{"formula": "BaPbSO6", "sg": "P312, #149", "case": "lattice fixed to that of RaPbSO6", "xc": "HSE06", "lowest optical phonon at the zone centre (negative if imaginary) [cm⁻¹]": 80.58}
{"formula": "CuAlSe2", "sg": "Pm, #6", "case": "under 0.5 GPa", "xc": "rVV10", "lowest optical phonon at the zone centre (negative if imaginary) [cm⁻¹]": 19.28}
{"formula": "Bi2O2Te", "sg": "I4/mmm", "case": "+3% uniaxial strain along [001], other dimensions held", "xc": "PET-MAD-S 1.6 (machine-learned potential)", "lowest optical phonon at the zone centre (negative if imaginary) [cm⁻¹]": 13.03}
{"formula": "Y4GaN5", "sg": "C2/m", "xc": "PET-OMat-S (machine-learned potential)", "lowest optical phonon at the zone centre (negative if imaginary) [cm⁻¹]": -127.0}
{"formula": "ScCoRhSi2", "sg": "I-4m2, #119", "xc": "HSE06", "lowest optical phonon at the zone centre (negative if imaginary) [cm⁻¹]": 169.2}
{"formula": "RuFeO3", "sg": "Amm2", "xc": "PBEsol", "remark": "not the ground state", "lowest optical phonon at the zone centre (negative if imaginary) [cm⁻¹]": 132.6}
{"formula": "HfTi2S6", "sg": "P-31m, #162", "xc": "rVV10", "lowest optical phonon at the zone centre (negative if imaginary) [cm⁻¹]": 44.66}
{"formula": "TiTaCu", "sg": "P4/nmm, #129", "case": "under 9 GPa", "xc": "r2SCAN", "lowest optical phonon at the zone centre (negative if imaginary) [cm⁻¹]": 106.8}